formula & space group & system & functional & remark & maximum zone-center phonon frequency (no LO-TO splitting) [cm-1] \\
\hline
antiperovskite Cr3GaN & - & (001) in-plane biaxial strain of -3.6%, no out-of-plane cell relaxation & r2SCAN & without LO-TO splitting & 859 \\
O6SW & P6/mmm, no. 191 & - & PET-OMat-S (machine-learned potential) & without LO-TO splitting & 1080 \\